Computed values

Formula, System, Method, "Shortest Ni–F bond length, q = +1 [angstrom]", "Ni displacement from the ideal lattice site, charge state +1 [angstrom]", "Shortest Ni–F bond length, q = 0 [angstrom]", "Ni displacement from the ideal lattice site, charge state 0 [angstrom]", "Shortest Ni–F bond length, q = -1 [angstrom]", "Ni displacement from the ideal lattice site, charge state -1 [angstrom]"
rhombohedral AlF3, Ni dopant on an Al site, DD-RSH-CAM, 1.72, 0.00, 1.84, 0.00, 1.93, 0.00